{"compound": "MgAs2", "space_group": "I4122", "method": "PBEsol+D3(BJ)", "hole mass (harmonic mean over directions) [m_e]": 0.242}